1. VSbO4 (space group I41/amd): r2SCAN electronic permittivity by r2SCAN 6.97
2. As1 Se2 Te1 (space group P1, #1): r2SCAN electronic permittivity by r2SCAN 4.66
3. Cd1 Cu1 Ga1 S3 (space group Cm, #8): r2SCAN electronic permittivity by r2SCAN 7.12
4. Na3 O4 P1 (space group Pmn2₁, #31): r2SCAN electronic permittivity by r2SCAN 2.17
5. KLaSe2 (space group R-3m): r2SCAN electronic permittivity by r2SCAN 4.80
6. Ba2 S3 (space group I4₁md, #109): r2SCAN electronic permittivity by r2SCAN 4.81
7. Pd1 S1 Se1 (space group P2₁2₁2₁, #19): r2SCAN electronic permittivity by r2SCAN 13.23
8. Ag2 Hg1 Se1 Si1 Te3 (space group Cm, #8): r2SCAN electronic permittivity by r2SCAN 10.43
9. monoclinic Y₂WO₆: r2SCAN electronic permittivity by r2SCAN 4.48
10. InNb3O9 (space group P21): r2SCAN electronic permittivity by r2SCAN 5.41
11. barite-type BaSeO₄: r2SCAN electronic permittivity by r2SCAN 2.98
12. weberite-type Ca₂Sb₂O₇: r2SCAN electronic permittivity by r2SCAN 3.64
13. Ag1 Al3 As2 Se2 (space group P4̄m2, #115): r2SCAN electronic permittivity by r2SCAN 7.04
14. Ca3 In1 N3 (space group P6₃/m, #176): r2SCAN electronic permittivity by r2SCAN 6.66
15. chalcopyrite MgSnAs₂ (space group I4̄2d, #122): r2SCAN electronic permittivity by r2SCAN 9.73
16. Cu2InBS4 (space group I-4): r2SCAN electronic permittivity by r2SCAN 7.72
17. Cu2 Mg1 Si1 Te4 (space group I4̄, #82): r2SCAN electronic permittivity by r2SCAN 9.72
18. La3 O12 Sb5 (space group I4̄3m, #217): r2SCAN electronic permittivity by r2SCAN 4.46
19. Cu1 In1 S4 Sn1 (space group Imma, #74): r2SCAN electronic permittivity by r2SCAN 8.87
20. Bi1 O2 (space group C2/c, #15): r2SCAN electronic permittivity by r2SCAN 6.08
21. La2 O7 Ti2 (space group C2/m, #12): r2SCAN electronic permittivity by r2SCAN 3.86
22. Al1 As3 Ca3 (space group Pnma, #62): r2SCAN electronic permittivity by r2SCAN 8.44
23. Na2 Nd1 O15 P5 (space group Cc, #9): r2SCAN electronic permittivity by r2SCAN 2.55
24. Be1 Cd1 O2 (space group I4̄2d, #122): r2SCAN electronic permittivity by r2SCAN 4.25